Computed values

## a-InZnO (In:Zn = 5:1), In atom (bonded to 5 O; 2.58 Å from the defect) at interstitial H (charge +1; as a hydroxyl; nearest metals In at 2.6 Å, In at 2.7 Å, In at 2.8 Å, In at 2.9 Å and In at 3.1 Å)
HSE06 on r²SCAN geometries results
remark: such values missed their lab check, which had only other elements; a learned potential made the glass
¹¹⁵In quadrupole coupling C_Q (eQV_zz/h): -211 MHz

## In2O3 with an amorphous structure, In atom (bonded to 5 O; 3.84 Å from the defect) at interstitial H (charge -1; as H on metal; nearest metals In at 1.7 Å, In at 2.2 Å, In at 2.6 Å, In at 2.8 Å and In at 2.9 Å)
HSE06 on r²SCAN geometries results
remark: such values missed their lab check, which had only other elements; a learned potential made the glass; usually not the lowest form at this charge
¹¹⁵In quadrupole coupling C_Q (eQV_zz/h): 274 MHz

## a-InZnO (In:Zn = 1:2), In atom (bonded to 5 O; 3.37 Å from the defect) at interstitial H (charge +1; as a hydroxyl; nearest metals Zn at 2.5 Å, Zn at 2.5 Å, Zn at 2.7 Å, Zn at 2.7 Å and In at 2.8 Å)
HSE06 on r²SCAN geometries results
remark: such values missed their lab check, which had only other elements; a learned potential made the glass
¹¹⁵In quadrupole coupling C_Q (eQV_zz/h): 254 MHz

## amorphous oxide with a metal composition of In:Ga:Zn = 1:4:1, In atom (bonded to 5 O; 3.41 Å from the defect) at interstitial H (charge +1; as a hydroxyl; nearest metals Ga at 2.4 Å, In at 2.7 Å, Ga at 3.0 Å, Zn at 3.1 Å and Ga at 3.4 Å)
LAK on r²SCAN geometries results
remark: such values missed their lab check, which had only other elements; a learned potential made the glass
¹¹⁵In quadrupole coupling C_Q (eQV_zz/h): 131 MHz

## amorphous In-Zn oxide (In:Zn = 2:1), In atom (bonded to 6 O; 3.96 Å from the defect) at an O vacancy holding one H (charge -1; as H on metal; the missing O was bonded to 2 In and 2 Zn; nearest metals Zn at 2.1 Å, Zn at 2.2 Å, In at 2.5 Å, In at 2.5 Å and In at 3.2 Å)
DFT-r2SCAN results
remark: such values missed their lab check, which had only other elements; a learned potential made the glass; the structure isn't a minimum in HSE06; it may ionize in a larger cell; metals trap two of the electrons, and in HSE06 such forms are almost never as stable as charge +1; includes a lasting rearrangement of the glass
¹¹⁵In quadrupole coupling C_Q (eQV_zz/h): 213 MHz
quadrupolar asymmetry parameter η_Q: 0.69

## a-InGaO (In:Ga = 3:1), In atom (with a share of the trapped electrons; neighbours O at 2.09, 2.22, 2.27 and 2.29 Å; nearest metal In at 2.86 Å; 2.52 Å from the defect) at interstitial H (charge -1; as a hydroxyl; nearest metals In at 2.5 Å, In at 2.6 Å, In at 2.8 Å, In at 3.0 Å and In at 3.3 Å)
DFT-r2SCAN results
remark: such values missed their lab check, which had only other elements; a learned potential made the glass; it may ionize in a larger cell; metals trap two of the electrons, and in HSE06 such forms are almost never as stable as charge +1
¹¹⁵In quadrupole coupling C_Q (eQV_zz/h): -266 MHz
quadrupolar asymmetry parameter η_Q: 0.57

## amorphous oxide with a metal composition of In:Ga:Zn = 3:1:1, In atom (bonded to 5 O; to 6 O without the defect; 1.99 Å from the defect) at an O vacancy with one H 2.9 Å away (charge -1; as H on metal; the missing O was bonded to 2 In, 1 Ga and 1 Zn; the metals nearest to the vacant site are Ga at 1.4 Å, In at 2.0 Å, In at 2.2 Å, Zn at 2.4 Å and Ga at 3.2 Å)
DFT-r2SCAN results
remark: such values missed their lab check, which had only other elements; a learned potential made the glass; the structure isn't a minimum in HSE06; it may ionize in a larger cell; metals trap two of the electrons, and in HSE06 such forms are almost never as stable as charge +1
¹¹⁵In quadrupole coupling C_Q (eQV_zz/h): 225 MHz
quadrupolar asymmetry parameter η_Q: 0.38

## a-InGaO (In:Ga = 1:2), In atom (neighbours O at 2.07, 2.08, 2.09, 2.10 and 2.59 Å; nearest metal Ga at 3.14 Å; 2.73 Å from the defect) at interstitial H (charge +1; as a hydroxyl; nearest metals Ga at 2.3 Å, Ga at 2.7 Å, In at 2.7 Å, Ga at 2.8 Å and Ga at 2.9 Å)
DFT-r2SCAN results
remark: such values missed their lab check, which had only other elements; a learned potential made the glass; includes a lasting rearrangement of the glass; the sign means little, as η is near 1
¹¹⁵In quadrupole coupling C_Q (eQV_zz/h): -203 MHz
quadrupolar asymmetry parameter η_Q: 0.93

## a-InGaO (In:Ga = 2:1), In atom (bonded to 5 O at 2.05 to 2.49 Å), melt-quench model no. 6, without defects
HSE06 on r²SCAN geometries results
remark: such values missed their lab check, which had only other elements; a learned potential made the glass
¹¹⁵In quadrupole coupling C_Q (eQV_zz/h): 182 MHz

## a-InGaO (In:Ga = 1:1), In atom (bonded to 5 O; 3.56 Å from the defect) at an O vacancy (charge +2; the missing O was bonded to 3 In and 1 Ga; nearest metals In at 2.1 Å, Ga at 2.2 Å, In at 2.3 Å, In at 2.6 Å and Ga at 3.4 Å)
LAK on r²SCAN geometries results
remark: such values missed their lab check, which had only other elements; a learned potential made the glass
¹¹⁵In quadrupole coupling C_Q (eQV_zz/h): 77 MHz

## amorphous oxide with a metal composition of In:Ga:Zn = 1:1:2, In atom (bonded to 5 O and 1 H; to 5 O without the defect; 1.95 Å from the defect) at an O vacancy holding one H (charge -1; as H on metal; the missing O was bonded to 2 In and 2 Zn; nearest metals Zn at 1.7 Å, Zn at 2.0 Å, In at 2.1 Å, In at 2.1 Å and In at 3.1 Å)
HSE06 on r²SCAN geometries results
remark: such values missed their lab check, which had only other elements; a learned potential made the glass; it may ionize in a larger cell; metals trap two of the electrons, and in HSE06 such forms are almost never as stable as charge +1; the sign means little, as η is near 1
¹¹⁵In quadrupole coupling C_Q (eQV_zz/h): -163 MHz

## amorphous oxide with a metal composition of In:Ga:Zn = 2:1:1, In atom (bonded to 6 O; 3.67 Å from the defect) at an O vacancy (charge 0; the missing O was bonded to 1 In and 2 Ga; nearest metals In at 1.6 Å, Ga at 1.7 Å, Ga at 2.2 Å, Zn at 3.4 Å and Zn at 3.5 Å)
LAK on r²SCAN geometries results
remark: such values missed their lab check, which had only other elements; a learned potential made the glass
¹¹⁵In quadrupole coupling C_Q (eQV_zz/h): 115 MHz

## a-InZnO (In:Zn = 1:1), In atom (bonded to 4 O; 3.68 Å from the defect) at an O vacancy (charge +2; the missing O was bonded to 3 In and 1 Zn; nearest metals Zn at 1.8 Å, In at 2.5 Å, In at 2.7 Å, In at 2.7 Å and Zn at 3.0 Å)
DFT-r2SCAN results
remark: such values missed their lab check, which had only other elements; a learned potential made the glass; includes a lasting rearrangement of the glass
¹¹⁵In quadrupole coupling C_Q (eQV_zz/h): 304 MHz
quadrupolar asymmetry parameter η_Q: 0.74

## amorphous oxide with a metal composition of In:Ga:Zn = 2:3:1, In atom (bonded to 5 O; 3.10 Å from the defect) at an O vacancy holding one H (charge -1; as H on metal; the missing O was bonded to 1 In, 1 Ga and 1 Zn; nearest metals In at 1.8 Å, Zn at 2.1 Å, Ga at 2.3 Å, In at 3.2 Å and In at 3.3 Å)
LAK on r²SCAN geometries results
remark: such values missed their lab check, which had only other elements; a learned potential made the glass; it may ionize in a larger cell; metals trap two of the electrons, and in HSE06 such forms are almost never as stable as charge +1; includes a lasting rearrangement of the glass; the sign means little, as η is near 1
¹¹⁵In quadrupole coupling C_Q (eQV_zz/h): -159 MHz

## amorphous oxide with a metal composition of In:Ga:Zn = 2:1:2, In atom (bonded to 5 O at 2.13 to 2.16 Å), melt-quench model no. 6, without defects
DFT-r2SCAN results
remark: such values missed their lab check, which had only other elements; a learned potential made the glass
¹¹⁵In quadrupole coupling C_Q (eQV_zz/h): -183 MHz
quadrupolar asymmetry parameter η_Q: 0.40

## amorphous In-Ga-Zn oxide (In:Ga:Zn = 3:2:1), In atom (bonded to 6 O; 2.56 Å from the defect) at interstitial H (charge -1; as a hydroxyl; nearest metals In at 2.6 Å, In at 2.6 Å, Ga at 2.7 Å, In at 2.7 Å and Ga at 3.0 Å)
DFT-r2SCAN results
remark: such values missed their lab check, which had only other elements; a learned potential made the glass; it may ionize in a larger cell; metals trap two of the electrons, and in HSE06 such forms are almost never as stable as charge +1
¹¹⁵In quadrupole coupling C_Q (eQV_zz/h): -139 MHz
quadrupolar asymmetry parameter η_Q: 0.34

## amorphous oxide with a metal composition of In:Ga:Zn = 10:1:1, In atom (bonded to 6 O; 3.99 Å from the defect) at interstitial H (charge -1; as H on metal; nearest metals In at 1.9 Å, In at 2.2 Å, Ga at 2.9 Å, Zn at 2.9 Å and In at 3.1 Å)
DFT-r2SCAN results
remark: such values missed their lab check, which had only other elements; a learned potential made the glass; usually not the lowest form at this charge
¹¹⁵In quadrupole coupling C_Q (eQV_zz/h): -155 MHz
quadrupolar asymmetry parameter η_Q: 0.25